Task: estimate the PET-OMat-S (machine-learned potential) result for Fe2CoPd in P4/mmm.
Answer: Hill shear modulus 58.58 GPa, aggregate Young's modulus Y (VRH) 157.6 GPa, stiffness matrix element C11 229.0 GPa, stiffness matrix element C12 110.6 GPa, stiffness matrix element C13 158.5 GPa and stiffness matrix element C33 232.0 GPa

Task: estimate the SevenNet-0 (machine-learned potential) result for the (11-20) surface of Nb2CN in R-3m (4.7 Å film).
Answer: surface energy per unit area 2.1 J m-2

Task: estimate the rVV10 result for a neutral vacancy on the selenium sublattice (site 3 of 4) in TiSnSe$_4$ in #156 (24-atom simulation cell, with respect to the elemental phases) (remark: doubtful).
Answer: E$_f$ 1.0 eV

Task: estimate the revPBE result for a sheet of Ga6TeSe5.
Answer: calculated band gap E$_g$ 1.8 eV

Q: What does PBEsol give for a neutral Ge vacancy (3-fold site) in Ge2Si3C3Sn2 in Cm (30-atom cell)?
A: The average outward movement of the atoms coordinating the defect site is -0.590 Å and the largest atomic shift in the host crystal is 0.601 Å.

Q: What does PBE give for PdPtSi2 in Pmn21?
A: The lattice parameter a is 3.580 Å, the unit-cell edge length b is 5.620 Å, the lattice constant c is 6.049 Å, the theoretical density is 9.761 g/cm^3, the average distance from each atom to its closest neighbor is 2.443 Å and the minimum distance between any two atoms is 2.433 Å.

Task: estimate the MACE-MPA-0 (machine-learned potential) result for TaFeP in #62.
Answer: ΔE$_f$ -0.8 eV/atom

Q: What does PBEsol give for the (11$\bar{2}$0) AlB2-type CrB$_2$ surface (4.4-Å-thick slab)?
A: The surface energy per unit area is 2.9 J m-2.

Q: What does PW91 give for a (11-20) film of MgAl2 (about 7 Å thick ({110} on the underlying cubic axes), with Cd for the outermost Al) (remark: doubtful)?
A: The D(E) averaged from about 0.2 eV below to about 0.2 eV above E$_F$ is 0.284 states/eV per atom.

Task: estimate the PBEsol result for the (100) surface of HfVO4 in Cmmm (9.8 Å film).
Answer: D(E) averaged from about 0.2 eV below to about 0.2 eV above E$_F$ 0.288 states/eV per atom, spin polarisation of the electronic states near the Fermi level 100 % and highest spin moment of any atom 1.183 μB

Task: estimate the LDA result for the (0 0 1) PtSn$_4$ surface in #68 (12.7-Å-thick slab).
Answer: D(E) averaged from about 0.2 eV below to about 0.2 eV above E$_F$ 0.463 states/eV per atom

Task: estimate the LAK result for Sr$_3$BaHF$_7$ in #38 (remark: doubtful: it includes the strain energy of another functional's geometry).
Answer: ΔE$_f$ -3.8 eV/atom

Q: What does PBE+D3(BJ) give for MgSn$_2$O$_5$ in #63 (remark: doubtful: it includes the strain energy of another functional's geometry)?
A: The ΔE$_f$ is -1.9 eV/atom.

Q: What does non-SCC DFTB (tight binding) give for the (1 0 0) SiO$_2$ surface in #4 (4.4-Å-thick slab)?
A: The surface energy per unit area is 0.7 J m-2.
Measurements on SiO2 (amorphous) find a mean surface energy of 0.26 J/m² (296 K, total surface energy (enthalpy), heat of solution).

Task: estimate the PBE result for the (0 0 1) rock-salt BaS surface in #225 (16.1-Å-thick slab).
Answer: surface energy per unit area 0.3 J m-2

Task: estimate the PBE+D3(BJ) result for a carbon dopant on a nitrogen site (site 2 of 2) in β-Si$_3$N$_4$ (substitution level 1/16).
Answer: calculated max. energy gap near E$_F$ 2.541 eV and calculated energy gap between occupied and unoccupied states 0.402 eV
In the lab, undoped Si3N4 (amorphous) shows a band gap of 5.0 eV (approximate value).

Q: What does r²SCAN give for the (11-20) surface of In3GaAlP5 in R3m (8.1 Å film)?
A: The surface energy per unit area is 0.7 J m-2.

Task: estimate the PET-OMat-S (machine-learned potential) result for the (11-20) surface of InGaSe3 in R3c (3.4 Å film).
Answer: surface energy per unit area 0.3 J m-2

Q: What does MACE-MPA-0 (machine-learned potential) give for ScGaO$_3$ in #148?
A: The highest phonon frequency at q = 0 for the cell used in the calculation is 630.2 cm⁻¹.

Q: What does r²SCAN give for the (1 1 1) L12 Au$_3$Ag surface in #221 (4.7-Å-thick slab)?
A: The surface energy per unit area is 0.9 J m-2.

Q: What does PBE give for the (10$\bar{1}$0) PdCoO$_2$ delafossite surface (5.0-Å-thick slab)?
A: The surface energy per unit area is 1.4 J m-2.

Task: estimate the PBE result for the (0 1 0) Pb$_3$Sn$_2$S$_5$ surface in #12 (4.2-Å-thick slab).
Answer: average distance from each atom to its closest neighbor 2.672 Å, slab thickness d between the centres of the outermost atoms 2.095 Å and minimum distance between any two atoms 2.626 Å

Task: estimate the AM05 result for the (1 1 0) MnCoPdNi surface in #25 (6.5-Å-thick slab).
Answer: work function 4.7 eV

Task: estimate the HSE06 result for ZnCdAl$_4$O$_8$ in #216 (remark: doubtful: it includes the strain energy of another functional's geometry).
Answer: enthalpy of mixing ΔH$_{mix}$ from the Fd$\bar{3}$m end members CdAl$_2$O$_4$ and ZnAl$_2$O$_4$ 16.66 meV atom⁻¹

Q: What does PBE give for the (11$\bar{2}$0) HfWN$_2$ surface in #187 (5.9-Å-thick slab)?
A: The D(E) averaged from about 0.2 eV below to about 0.2 eV above E$_F$ is 0.686 states/eV per atom.

Task: estimate the HSE06@PBE result for the (0 0 1) ZnSnO$_3$ surface in #12 (17.6-Å-thick slab).
Answer: EA 6.1 eV

Q: What does PET-OMat-S+D3(BJ) (machine-learned potential) give for a neutral selenium-on-tungsten antisite defect in WMoSe$_4$ in #187 (24-atom simulation cell, with respect to the elemental phases)?
A: The E$_f$ is 4.2 eV.

Task: estimate the r²SCAN+rVV10 result for SnGeSe4 in P2/m (remark: doubtful: it includes the strain energy of another functional's geometry).
Answer: ΔE$_f$ -0.3 eV/atom

Task: estimate the PBE result for the (1 1 1) facet of diamond (C) (16.5-Å-thick slab passivated with hydrogen).
Answer: calculated band gap E$_g$ 2.6 eV
Experiment gives bulk C (diamond, Fd-3m) a band gap of 5.48 eV (0 K).

Q: What does PBEsol give for the (0 1 0) ScInN$_2$ surface in #59 (6.9-Å-thick slab)?
A: The average distance from each atom to its closest neighbor is 2.234 Å, the slab thickness d between the centres of the outermost atoms is 4.612 Å and the minimum distance between any two atoms is 2.179 Å.

Task: estimate the vdW-DF2 result for the (0 1 0) MoP$_2$ surface in #36 (16.7-Å-thick slab).
Answer: work function 4.9 eV

Task: estimate the SevenNet-l3i5 (machine-learned potential) result for Sc4Al3GaO12 in R3 (remark: doubtful: the cell and its end members may not have kept one structure).
Answer: enthalpy of mixing ΔH$_{mix}$ from the R32 end members ScGaO$_3$ and ScAlO$_3$ -0.080 meV atom⁻¹